Calculated properties

[r²SCAN on r²SCAN+rVV10 geometries] β-Si3N4(0001) with 6.0 OH and 6.0 NH per nm², surface N atom (bonded to 2 H and 2 Si; donating 2 H bonds to O; 1.3 Å below the adsorbate-free surface's top heavy atom) beside intact adsorbed ZrCl4, coverage 0.67 per nm² (remark: the surface is metastable, as it has a lower form; a bond of the surface opens): Bader charge on N in the ground state = -1.80 e, Bader charge on N in the core-hole state, including the charge of the hole = -1.55 e